Computed values

Compound & Symmetry & Theory & Average volume per atom [Å³/atom] \\
\hline
LaZnSiSb & P1 & r2SCAN+rVV10 & 26.1 \\
MnGeTe$_{3}$ & R-3 & r²SCAN & 29.7 \\